Fe in Im-3m, #229, under (112)[11-1] shear, all other stress components relaxed | GGA-PBEsol | interatomic distance of the Fe-Fe neighbours stretched most by the load at 0% strain in shear 2.415 angstrom | interatomic distance of the Fe-Fe neighbours stretched most by the load at 1.4% strain in shear 2.422 angstrom | interatomic distance of the Fe-Fe neighbours stretched most by the load at 3.5% strain in shear 2.436 angstrom | interatomic distance of the Fe-Fe neighbours stretched most by the load at 7% strain in shear 2.465 angstrom | interatomic distance of the Fe-Fe neighbours stretched most by the load at 10.5% strain in shear 2.504 angstrom | interatomic distance of the Fe-Fe neighbours stretched most by the load at 14% strain in shear 2.551 angstrom